harmonic transition-state theory on r2SCAN+rVV10//rev-vdW-DF2 predicts that CCCC(C)O* → CCCCC* + O* on Al/Cu-terminated θ-CuAl2(101) (remark: the same calculation in rev-vdW-DF2 missed its lab check on barriers; the surface itself rearranges) has a log10 of the forward rate constant in s⁻¹ (200 °C) of 4.4, a log10 of the forward rate constant in s⁻¹ (300 °C) of 6.0, a log10 of the forward rate constant in s⁻¹ (400 °C) of 7.1 and a log10 of the backward rate constant in s⁻¹ (300 °C, per site at unit coverages) of -3.5.
harmonic transition-state theory on optB88-vdW//rev-vdW-DF2 gives the reaction Ru(CH3)Cp(CO)2* → Ru(cyclo[CCHCHCHCH])(CH3)(CO)2* + H* on Ru(0001) precovered with 7.5 NH per nm² (surface cell area 1.59 nm²) (remark: the same calculation in rev-vdW-DF2 missed its lab check on clean surfaces' barriers; the layer has a lower arrangement that the search missed; may be too fast, as any rise to the separated fragments isn't counted) a log10 of the forward rate constant in s⁻¹ (200 °C) of 8.3, a log10 of the forward rate constant in s⁻¹ (300 °C) of 9.0, a log10 of the forward rate constant in s⁻¹ (400 °C) of 9.5 and a log10 of the reaction probability per collision from the gas (300 °C, if the layer doesn't block it) of 0.0.